Computed values

Task: estimate the r²SCAN result for Hf3Pd4Ge2Si2 (Immm).
Answer: palladium electric field gradient (V_zz) 2.03 ×10²¹ V/m², asymmetry parameter η of the Pd EFG tensor 0.93, abs(C_Q) for Pd 32.4 MHz, highest pure quadrupole resonance frequency of palladium 8.68 MHz, germanium electric field gradient (V_zz) 8.62 ×10²¹ V/m² and asymmetry parameter η of the Ge EFG tensor 0.24

Q: What does r²SCAN give for NiIr2Pt (Pmm2)?
A: The N_3d(E_F) of Ni in states/(eV·Ni atom) is 1.39, the N_5d(E_F) of Ir in states/(eV·Ir atom) is 1.13 and the N_5d(E_F) of Pt in states/(eV·Pt atom) is 0.77.